At the HISS+SOC level, the (100) surface of RuRh₂Pt in I4/mmm, #139 (slab thickness = 3.8 Å) (remark: doubtful: it includes the strain energy of another functional's geometry) shows a specific surface energy of 2.77 J/m^2. At the SCAN level, Hf2MoGe2 in P4/mbm (remark: doubtful: it includes the strain energy of another functional's geometry) shows a ΔHf of -0.70 eV per atom. At the PBEsol level, the (100) surface of GaAl₂BN₄ in I-4, #82 (slab thickness = 6.3 Å) (remark: doubtful: a missing or small moment may come from starting with too little spin, or none) shows a specific surface energy of 4.74 J/m^2. According to LDA, the (110) surface of TaWMo₂ in P4/mmm, #123 (slab thickness = 6.7 Å) has an E_vac − EF of 4.58 eV. At the optPBE-vdW level, antimony on the tin site (Sb(Sn)) in Ag₂MnSnS₄ in I-4, #82 (site fraction 1/4) (remark: doubtful) shows a total magnetization of the cell of 0.333 μB and a maximum atom-resolved spin moment of 4.131 μB. At the WC level, Ti2Pd2Sn in R-3m shows a DOS near EF (about ±0.2 eV) of 0.871 states/eV per atom, a degree of spin polarisation around EF of 44.87 % and a maximum atom-resolved spin moment of 0.524 μB. At the HSE06 level, platinum on the copper site (Pt(Cu)) (site 2 of 2) in MgCu₂Zn₁₀ in P-1, #2 (site fraction 1/4) shows a substitutional energy of -1.56 eV. At the r2SCAN level, Ti₂MoMn₃ in P4/mmm, #123 shows a net spin moment of 0.13 μ_B/atom. According to PET-OMAD-S (machine-learned potential), HfIrCuAl in F-43m, #216 (remark: without LO-TO splitting) has a highest Γ-point phonon frequency of 260 cm^-1. At the HISS level, the (100) surface of MgAg₂GeS₄ in I-4, #82 (slab thickness = 5.6 Å) shows a calculated electronic band gap of 3.33 eV. According to PBEsol, a neutral selenium-on-platinum antisite defect (Se(Pt)) in a sheet of HfSnPtSe₆ (36-atom supercell, elemental reference states) has an E_f of 1.40 eV. According to r²SCAN+D3(BJ)-ATM, V substituting for Hg (site 5 of 7) in Hg7Se2Te5 in P1 (1 in 14) (remark: doubtful: the moment doesn't fit the electron count, so bands are partly filled on this k-mesh) has a calculated ε(lowest unoccupied) − ε(highest occupied) of 0.000 eV. According to TM, Si₂AsNO in P2₁, #4 (remark: doubtful: it includes the strain energy of another functional's geometry) has a ΔHf of -1.06 eV per atom. According to PBEsol, the (010) surface of Zr₂VCN₂ in Imm2, #44 (slab thickness = 6.7 Å) has a net spin moment of 0.07 μ_B/atom. According to r²SCAN+rVV10, the (10-10) surface of Ti₂Al in P6₃/mmc, #194 (slab thickness = 7.8 Å) has a DOS near EF (about ±0.2 eV) of 1.469 states/eV per atom. At the r2SCAN level, Ca₃Zn₈In₃ in C2/m, #12 shows a cell parameter a of 13.94 angstrom, a lattice constant b of 9.803 angstrom and a c-axis lattice parameter of 4.374 angstrom.